First-principles data

HSE gives Nb2Co3Cu [R-3m] (+2% biaxial strain in the (10-10) plane) a calculated Eg of 0.0 eV.
GGA-PBEsol gives CoAl3 [P63/mmc] (+0.75% axial strain in the [0001] direction) a calculated Eg of 0.0 eV.
DD-RSH-CAM predicts that SiO2 [I41/amd] (+1% strain along [100], no Poisson relaxation) has a calculated Eg of 11.8 eV. When unstrained SiO2 (phase not stated) is measured, the band gap is 9.0 eV (indirect).
HSE predicts that Mo2RhCu5 [Amm2] has a calculated Eg of 0.0 eV.
DSH predicts that S [Cmcm] has a calculated Eg of 2.3 eV. In experiments on S (Fddd), the band gap is 2.5 eV.
LDA+SOC predicts that beta-Cr2N has a calculated Eg of 0.0 eV. In experiments on Cr2N (P-31m), the band gap is 0 eV (metallic, no gap).
HSE gives Na4K2I5Cl [C2/m] (+2.4% shear strain between [010] and [001]) (remark: doubtful: the differences between the cells may be largely numerical noise or rounding) a calculated Eg of 4.5 eV.
LDA predicts that C3S2 [Cmce] (+1.5% shear deformation between [100] and [010]) has a calculated Eg of 2.1 eV.
HISS gives C6H8N2O2 [P21/c] a calculated Eg of 3.4 eV.
GW (G0W0 from HSE06) predicts that Mo3WO12 [Cm] (biaxially strained by +3% in the (001) plane, cell otherwise fixed) has a calculated Eg of 4.1 eV.
optB88-vdW gives In3GaAs2Sb2 [Pmm2] ((001) plane strained biaxially by -1.5%) a calculated Eg of 0.0 eV.
GGA-PBEsol predicts that Fe2WCSn [P4/mmm] (+2% biaxial strain in the (001) plane, other dimensions held) has a calculated Eg of 0.0 eV.